Simulation summary

crystal & symmetry & system & theory & remark & result & measured \\
\hline
α-tellurium(IV) oxide & - & (001) slab, film thickness 7.4 Å & PBE+D3(BJ) & - & calculated E_gap 2.77 eV & bulk TeO2 (α, P41212): optical gap 3.75 eV \\
GaIn2P3 & Imm2, #44 & neutral missing Ga atom, 30-atom host supercell & PBEsol & - & average outward displacement of the defect's nearest neighbors -0.217 Å; greatest distance moved by any host atom 0.288 Å & - \\
D0a Ni3Ta & - & (100) slab, film thickness 8.5 Å & PBE & - & density of states within about 0.2 eV of the Fermi energy 0.713 states/eV per atom & - \\
PdPtTe4 & P21/c, #14 & (010) slab, film thickness 13.5 Å & PBE & - & vacuum work function 4.51 eV & - \\
VMoS4 & P-6m2, #187 & Sb substitutional on vanadium, substitution level 1/4 & LDA & doubtful: it includes the strain energy of another functional's geometry & substitution energy 5.09 eV & - \\
germanium(IV) selenide & I-42d, #122 & - & LDA & - & calculated min. direct gap 1.487 eV & GeSe2 (P21/c): band gap 2.5 eV (crystalline) \\
Ni3FeI4Br4 & - & 2D sheet & PBEsol & doubtful: the cell and its end members may not have kept one structure & mixing enthalpy ΔH_mix with respect to NiIBr and FeIBr in the same 2D structure 5.488 meV/atom & - \\
elemental silicon clathrate VIII & - & - & LDA & - & calculated width of the largest electronic gap close to E_F 1.259 eV; calculated electronic gap between occupied and empty levels 1.259 eV & Si (cubic, Fd-3m): band gap 1.11 eV \\